First-principles data

(101)-oriented alpha-cristobalite SiO2 with 4.9 Q3 Si-OH surface sites per nm², band of the bend of OH bonded to Si (mixed with the Si-O stretch of OH bonded to Si; motion of the slab's own bonds; one mode per cell) at the reacting site after the step Hf-O-H* + SiMe3(NMe2) → Hf-O-SiMe3* + HNMe2 (earlier: HfCl4 binds at O-H and loses Cl as HCl, then H2O replaces the grafted group's Cl with OH, releasing HCl (three times)), A_cell = 1.6 nm² | r²SCAN+rVV10 (remark: the product may have lower forms) | relative contribution of the named vibration to the band 53 %